DFT results

formula & system & theory & remark & result \\
\hline
V_O defect in the interface region of a-HfO$_2$ on a-SiO$_2$, interface model 2 & 0.6 Å into the amorphous SiO2 from interface 1, total charge 0, reaction: the O vacancy + H2 → 2 H on its cations & DFT-HSE06 & one path at one site in one model; the bonds that change differ from those named; not checked against measurements & relative energy of the initial state (zero: separated neutral site and H$_2$ gas molecule) 0.40 eV; transition-state energy relative to the isolated neutral site and gas-phase H$_2$ 2.60 eV; relative energy of the final state (zero: separated neutral site and H$_2$ gas molecule) 0.03 eV \\
Si$_2$H$_6$* → 2 SiH$_3$* reaction on silicon-terminated NbSi$_2$(10$\bar{1}$2) carrying a 3.9 nm⁻² N(CH$_3$)$_2$ precoverage & 1.53 nm² cell & harmonic transition-state theory on RPBE//rev-vdW-DF2 & the layer rearranges into a higher form than its reference, and a lower one may exist; an earlier saddle may be higher & log10 of the reverse rate constant in s⁻¹ at 300 °C, per site at unit coverages 7.0; log10 of the probability of reaction per impinging gas molecule at 300 °C, provided the layer does not block it -18.2 \\